Computed values

[DFT-r2SCAN] tetragonal HfSi5N8 (space group I-4) (remark: doubtful): hole eff. mass (directional harmonic avg.) = 1.965 mₑ
[DFT-PBE] hexagonal ordered CsZnCl1.5Br1.5 (space group P-6m2), -1.2% biaxial strain in the (10-10) plane (remark: doubtful): hole eff. mass (directional harmonic avg.) = 1.028 mₑ
[DFT (LDA)] monoclinic ordered GeS0.25Se0.75 (space group Pm): hole eff. mass (directional harmonic avg.) = 0.330 mₑ
[DFT-PBE] tetragonal barium aluminum tantalate (space group P4/mmm) (remark: doubtful): hole eff. mass (directional harmonic avg.) = 1.514 mₑ
[DFT-PBEsol] monoclinic Sc2GaAl3N6 (space group Cm): hole eff. mass (directional harmonic avg.) = 0.549 mₑ
[DFT-r2SCAN] tetragonal ordered CaTi0.5Zr0.5O3 (space group P4/mmm) (remark: doubtful): hole eff. mass (directional harmonic avg.) = 1.318 mₑ
[DFT-PBEsol] monoclinic Cs2CdZnO3 (space group Pc), +3% biaxial strain in the (100) plane (remark: doubtful): hole eff. mass (directional harmonic avg.) = 1.807 mₑ
[DFT-PBE] rhombohedral ordered SnS1.75Se0.25 (space group R3m), +1.5% uniaxial strain along [1-100], other dimensions held (remark: doubtful): hole eff. mass (directional harmonic avg.) = 0.959 mₑ
[GFN1-xTB (tight binding)] rhombohedral ordered Ge0.2Si0.8C (space group R3m), +3% biaxial strain in the (0001) plane: hole eff. mass (directional harmonic avg.) = 0.836 mₑ, strain energy per atom = 28.87 meV per atom, avg. in-plane stress (+ = tension) = 12.76 GPa
[WC] 21R-silicon carbide, +0.8% biaxial strain in the (10-10) plane: hole eff. mass (directional harmonic avg.) = 0.675 mₑ [measured: unstrained SiC (alpha, wurtzite, P63mc): hole mass = 1 m_e (300 K)]
[DFT (LDA)] orthorhombic PbCdTe2 (space group Pmn21) (remark: doubtful): hole eff. mass (directional harmonic avg.) = 0.376 mₑ
[DFT (LDA)] hexagonal calcium selenate (space group P6222): hole eff. mass (directional harmonic avg.) = 2.807 mₑ
[PBE+D3(BJ)] monoclinic InGa3Al2N6 (space group Cm) (remark: doubtful): hole eff. mass (directional harmonic avg.) = 0.642 mₑ
[DFT-r2SCAN] rhombohedral potassium niobate (remark: doubtful): hole eff. mass (directional harmonic avg.) = 1.672 mₑ
[DFT-PBE] Sc2SeTe2, free-standing 2D crystal, +2.4% uniaxial strain in its plane, at right angles to a shortest lattice vector: hole eff. mass (directional harmonic avg.) = 0.194 mₑ, strain energy per atom = 3.075 meV per atom, uniaxial membrane stress (negative in compression) = 1.586 N/m
[DFT-PBE] hexagonal K6MgTe4 (space group P63mc): hole eff. mass (directional harmonic avg.) = 0.853 mₑ